Calculated properties

[r²SCAN] Au6Sn3Bi (Cmc2_1): density of states N(E) averaged over approximately EF ± 0.4 eV = 0.328 states/eV per atom